When the complex formed by a Ta atom occupying a Zr lattice site and a Sr atom occupying a Zr lattice site (Ta_Zr–Sr_Zr) in baddeleyite (zirconia) (charge 0, spin 1/2, about C1 symmetry, nucleus: Ta with 7 O at 1.86 to 2.26 Å, part of the defect, 3.92 Å from the atom with the most spin) is calculated with hybrid DFT (HSE06) (remark: transition-metal guests' couplings missed their lab check; this charge is never the stable one; the isotropic part lacks core polarization; in a test radical the isotropic part was over 25% off the all-electron value), the axial ¹⁸¹Ta hyperfine coupling b (A∥ = a + 2b) is 0.11 MHz.

We ran hybrid DFT (HSE06) on the complex formed by a Ta atom occupying a Hf lattice site and a Sr atom occupying a Hf lattice site (Ta_Hf–Sr_Hf) in HfZrO4 (HZO) (Pc) (polar orthorhombic phase, Hf and Zr in alternate (001) planes, charge 0, spin 1/2, about C1 symmetry, nucleus: Ta with 7 O at 1.85 to 2.28 Å, part of the defect, 3.74 Å from the atom with the most spin) (remark: transition-metal guests' couplings missed their lab check; this charge is never the stable one; the isotropic part lacks core polarization; in a test radical the isotropic part was over 25% off the all-electron value) and found that its axial ¹⁸¹Ta hyperfine coupling b (A∥ = a + 2b) is 0.12 MHz.

When the complex formed by a Ta atom occupying a Hf lattice site and a N atom occupying an O lattice site (Ta_Hf–N_O) in monoclinic hafnium oxide (charge -1, spin 1/2, on the O site with 4 Hf at a mean 2.20 Å, about C1 symmetry, nucleus: Ta with 6 O at 2.05 to 2.24 Å and 1 N at 2.12 Å, part of the defect and with the most spin) is calculated with PBEsol on HSE06 geometries (remark: transition-metal guests' couplings missed their lab check; the orbital term is left out, and may be large; the isotropic part lacks core polarization), the axial ¹⁸¹Ta hyperfine coupling b (A∥ = a + 2b) is -51.3 MHz.